Computed values

B3LYP-D4/C-PCM with 12 explicit outer waters predicts that [Sb(C2O4)(OH)4]⁻ dissolved in water (octahedral, singlet, ligand bound by 2 carboxyl O; ligand, in any protonation state: oxalate) has an average Sb–O(carboxyl) bond length of 2.121 Å, an average Sb–O(hydroxide) bond length of 1.984 Å, a number of solute–outer water hydrogen bonds with the solute as donor of 4 and a n_HB accepted from outer-shell waters of 9.